Simulation summary

Formula  System  Theory  Remark  Result
monoclinic hafnium dioxide  titanium replacing hafnium complexed with fluorine in an interstitial position, charge -2, spin 1/2, about C1 symmetry  r2SCAN on HSE06 geometries  -  net spin on all the F atoms 0.00 electrons; net spin on all the Hf atoms 0.03 electrons; net spin on all the O atoms 0.08 electrons; net spin on all the Ti atoms 0.88 electrons
m-zirconium oxide  nitrogen replacing oxygen complexed with fluorine in an interstitial position, charge -1, spin 1/2, on the O site with 3 Zr at a mean 2.09 Å, about C1 symmetry  r2SCAN on HSE06 geometries  this charge is never the stable one  net spin on all the F atoms 0.08 electrons; net spin on all the N atoms 0.79 electrons; net spin on all the O atoms 0.13 electrons; net spin on all the Zr atoms 0.00 electrons